Simulation summary

1. WCo3 [Pmmm], alternating spin-up and spin-down (110) planes: PBEsol average DOS within approximately ±0.4 eV of the Fermi level 1.324 states/eV per atom, maximum spin magnetic moment on a single atom 0.910 μ_B, energy relative to the ferromagnetically initialized state 25.81 meV per Co atom
2. MnS2 [Pa-3]: PBEsol average DOS within approximately ±0.4 eV of the Fermi level 0.636 states/eV per atom, spin polarization near the Fermi level -94.60 %, maximum spin magnetic moment on a single atom 1.097 μ_B; vs experimental value: MnS2 (pyrite, Pa-3): ordered moment 5 μB (for Mn)